crystal & symmetry & system & observed & theory & remark & formation energy [eV/atom] \\
\hline
Mg5CaSe6 & C2/m, No. 12 & - & - & DFT-r2SCAN & - & -1.59 \\
InBi3Sn2Se8 & C2/m, No. 12 & - & - & SevenNet-0 (machine-learned potential) & - & -0.43 \\
BaSr2RhO5 & Immm & - & - & SevenNet-0 (machine-learned potential) & - & -2.17 \\
STO & P21/m, No. 11 & - & SrTiO3 (Pm-3m): formation enthalpy = -1672.4 kJ/mol (298 K) & DFT-PBEsol & - & -3.21 \\
tantalum tetratelluride & P4/mcc, No. 124 & - & - & MACE-MPA-0 (machine-learned potential) & - & -0.31 \\
Pt3Zr2Se10 & C2/m, No. 12 & 2D form, 1L & - & HSE06+D3(BJ) & doubtful: it includes the strain energy of another functional's geometry & -0.69 \\
La8AsP2NS3 & C2/m, No. 12 & - & - & DFT-r2SCAN & - & -1.90 \\
LuIrAl & P-62m & - & - & PET-OMat-S (machine-learned potential) & - & -0.98 \\